{"formula": "a-Se-S-As-Te (31 at.% S, 19 at.% As and 13 at.% Te, balance Se)", "xc": "r2SCAN+rVV10", "remark": "a learned potential made the glass", "density ρ [g/cm3]": 3.97}
{"formula": "a-Se-Sb-Ge (19 at.% Sb and 12 at.% Ge, balance Se)", "xc": "r2SCAN+rVV10", "remark": "a learned potential made the glass", "density ρ [g/cm3]": 4.734, "elastic modulus [GPa]": 18.413, "mean number of nearest neighbours": 2.490, "mean bond length ⟨d⟩ [Å]": 2.503, "E_form [eV atom⁻¹]": -0.150}
{"formula": "amorphous Ti-doped HfO2 (12 cation % Ti)", "xc": "r2SCAN+rVV10", "remark": "a learned potential made the glass", "density ρ [g/cm3]": 8.941, "elastic modulus [GPa]": 152.602, "mean number of nearest neighbours around a cation": 6.374, "mean bond length ⟨d⟩ [Å]": 2.092, "E_form [eV atom⁻¹]": -3.685}
{"formula": "amorphous Si69Ti13B11Al7 oxide", "xc": "r2SCAN+rVV10", "remark": "a learned potential made the glass; this method failed its lab check; its conductivities tend to be low", "Allen–Feldman thermal conductivity κ_AF at T = 600 K [W/(m·K)]": 1.04}
{"formula": "amorphous La/Al-doped Y2O3 (8 cation % La and 6 cation % Al)", "xc": "r2SCAN+rVV10", "remark": "a learned potential made the glass", "harmonic c_V at 500 K [kJ/(kg K)]": 0.506, "harmonic c_V at 600 K [kJ/(kg K)]": 0.519}
{"formula": "amorphous titanium bismuth niobium oxide (Ti0.51Bi0.4Nb0.09O1.845)", "xc": "r2SCAN+rVV10", "remark": "a learned potential made the glass", "amorphous limit of thermal conductivity (Cahill–Pohl) at 300 K [W/(m·K)]": 0.81, "κ_min (Cahill-Pohl, high-T limit) [W/(m·K)]": 0.88, "P-wave velocity V_P [km/s]": 4.35, "shear wave velocity [km/s]": 2.29}
{"formula": "amorphous Hf2Si2O5N2", "case": "Se on Si's site, mean over sites, Fermi level at the valence band's top, against trigonal Se and Si", "xc": "DFT (r2SCAN)", "remark": "the same calculation in HSE06 failed its lab check in oxides; a learned potential made the glass", "defect formation enthalpy in charge state +2 [eV]": 6.57, "defect formation enthalpy in charge state +1 [eV]": 6.89, "defect formation enthalpy in charge state 0 [eV]": 7.11, "defect formation enthalpy in charge state -1 [eV]": 8.68}
{"formula": "amorphous niobium titanium hafnium zirconium oxide (Nb0.6Ti0.19Hf0.13Zr0.08O2.3)", "xc": "r2SCAN+rVV10", "remark": "a learned potential made the glass", "optical dielectric constant": 4.86, "ε_s": 24.8}
{"formula": "a-Te-As-Ge (39 at.% As and 8 at.% Ge, balance Te)", "xc": "r2SCAN+rVV10", "remark": "a learned potential made the glass", "harmonic c_V at 100 K [kJ/(kg K)]": 0.186, "harmonic c_V at 150 K [kJ/(kg K)]": 0.213, "harmonic c_V at 200 K [kJ/(kg K)]": 0.225, "harmonic c_V at 250 K [kJ/(kg K)]": 0.231, "harmonic c_V at 300 K [kJ/(kg K)]": 0.234, "harmonic c_V at 400 K [kJ/(kg K)]": 0.238}
{"formula": "a-Zr2Al2O7", "case": "Cu interstitial defect, site-averaged", "xc": "hybrid DFT (HSE06)", "remark": "this method failed its lab check; a learned potential made the glass; the carrier often lies away from the defect", "trap level E_t − E_v (+1/0) [eV]": 4.56, "trap depth E_c − E_t (+1/0) [eV]": 0.71}
{"formula": "a-Ti-La-O (cation ratio Ti:La = 82:18)", "xc": "r2SCAN+rVV10", "remark": "a learned potential made the glass", "optical dielectric constant": 5.31, "ε_s": 32.1}
{"formula": "a-IGTO (In:Sn:Ga = 79:13:8)", "xc": "r2SCAN+rVV10", "remark": "a learned potential made the glass", "density ρ [g/cm3]": 6.77}